Computed values

Compound & Case & Functional & Remark & Result \\
\hline
bare TiN(100) & Cl atom (bonded to Ti of the surface; one of 2 alike) of reacted SOCl2 (split into OS (on Ti) and 2 × Cl (on Ti)), coverage 0.86 per nm² & PBEsol ΔSCF on r²SCAN+rVV10 geometries & not checked against measurements; other products may be lower & ΔBE(Cl 2p3/2) vs. Cl bonded to S in SOCl2(g) (adsorbate-free surface work function Φ added) -5.71 eV \\
hydroxylated monoclinic HfO2(-111), with 2.3 terminal OH and 2.3 bridging OH per nm² & Cl atom (bonded to Hf of the surface) of reacted WCl6 (split into Cl5W (on Hf and O) and Cl (on Hf)), coverage 0.76 per nm² & r²SCAN ΔSCF on r²SCAN+rVV10 geometries & not checked against measurements; other products may be lower & chemical shift ΔEb of the chlorine 2p3/2 binding energy relative to chlorine bonded to tungsten in WCl6 vapour -2.95 eV; Cl 2p3/2 CLS in the initial-state approximation, relative to Cl bonded to W in isolated WCl6 molecules -2.41 eV; Cl 2p3/2 BE shift due to final-state effects, referenced to Cl bound to W in WCl6 vapor -0.54 eV \\